DFT results

- RbNaIn₂Br₄ (No. 10): r²SCAN+rVV10 me* 0.67 m_0